amorphous phase of In-Ga-Zn-O with 1:1:2 cation stoichiometry, O atom (bonded to 2 In, 1 Ga and 1 Zn; 2.81 Å from the defect) at an O vacancy holding one H (charge -1; as H on metal; the missing O was bonded to 1 Ga and 2 Zn; nearest metals Zn at 1.6 Å, Zn at 1.9 Å, Ga at 2.0 Å, Zn at 2.9 Å and Ga at 3.3 Å) / HSE06 on r²SCAN geometries (remark: such values missed their lab check; a learned potential made the glass; it may ionize in a larger cell; metals trap two of the electrons, and in HSE06 such forms are almost never as stable as charge +1) / nuclear quadrupole coupling constant C_Q of ¹⁷O 4.15 MHz
a-Al2O3 slab with 7.2 surface OH per nm², bis(ethylcyclopentadienyl)ruthenium adsorbed on a full inhibitor layer of ethanol (bound by EtOH + OH* → C2H5O* + H2O; 5.4 per nm²), 1.11 nm² supercell / r²SCAN+rVV10 (remark: one patch of a glass that a learned potential made; the slab has a lower form) / d(Ru_mol···H_inh), shortest 3.01 Å / elevation of the precursor's Ru above the highest non-hydrogen atom of the undisturbed layer 1.4 Å / net Bader charge of the adsorbed molecule 0.03 e
gas-phase dissociative electron attachment e⁻ + tBuCHO → CH3C(CH2)(CH3)CHO⁻ (rearranged) + H, parent molecule: 2,2-dimethylpropanal / CCSD(T)//ωB97X-D3(BJ) (remark: not checked against measurements) / 0 K thermochemical limit for the reaction 3.28 eV
gas-phase reaction GaMe2(dmp) → GaMe2 + dmp, dmp: 3-dimethylaminopropyl / ωB97M(2)//PBE0-D3(BJ) (remark: not checked against measurements) / bond dissociation enthalpy (BDE) at 298 K 387.4 kJ/mol
the gas-phase reaction AlBrCl2 → AlBrCl + Cl / optB88-vdW//PBE0-D3(BJ) (remark: not checked against measurements) / enthalpy of reaction at 298 K 454.2 kJ/mol
Al(CH3)Cp adsorbed on Al-terminated θ-CuAl2(001) / r²SCAN+rVV10//rev-vdW-DF2 (remark: the same calculation in rev-vdW-DF2 missed its lab check; a bond is so stretched that an adsorbate may be little more than its pieces) / E_form (ref. Al(s), CH4(g), H2(g)) 6.39 eV
SiO2 (amorphous, Si-CH3 coverage 4.1 nm⁻²), etch step (*O)3Si(CH3) + HF(g) + HF(g) → (*O)3SiF + CH4(g) + HF(g) (HF replacing CH3, with a second HF as the proton's relay), Si site with initial Si-O bond lengths of 1.62, 1.64 and 1.67 Å and Si-C of 1.85 Å, cleavage of the 1.85 Å bond, 1.45 nm² surface cell / transition-state theory on rev-vdW-DF2//r²SCAN+rVV10 (remark: r2SCAN+rVV10 missed its lab check on barriers; may include the release of crowding strain; one patch of a glass that a learned potential made; one site of one small amorphous model) / log10 k (k in s⁻¹, reaction from the adsorbed state, 25 °C) -24.1 / log10 k (k in s⁻¹, reaction from the adsorbed state, 250 °C) -9.0 / log10 k (k in s⁻¹, reaction from the adsorbed state, 600 °C) -1.0
aqueous-phase [SnF3]−, trigonal-pyramidal geometry, singlet state / ωB97M-V/SMD//B3LYP-D4 with no outer waters / intrinsic atomic orbital partial charge on tin 1.19 e / average IAO charge per F ligand -0.73 e